First-principles data

| Formula | Symmetry | System | measured | Functional | Formation energy per atom [eV/atom] |
|---|---|---|---|---|---|
| CrP2 | C2/m, #12 | - | - | r2SCAN+rVV10 | -0.39 |
| ReSeS | F-43m, #216 | without spin polarization | - | r2SCAN+rVV10 | -0.57 |
| TiGa2Ge | I-4m2 | - | - | r2SCAN meta-GGA | -0.29 |
| Ti2B2C | R-3m, #166 | - | - | r2SCAN meta-GGA | -1.05 |
| CaMgPd2 | Fm-3m | - | - | r2SCAN meta-GGA | -0.62 |
| PtRb3CsH4 | I4mm, #107 | - | - | r2SCAN+rVV10 | -0.32 |
| Pd3Ba4Si5 | Pmm2, #25 | - | - | r2SCAN meta-GGA | -0.55 |
| In2S3 | Pm | - | In2S3 (I41/amd): formation enthalpy = -355.6 kJ/mol (298 K) | HSE06 hybrid DFT | -0.65 |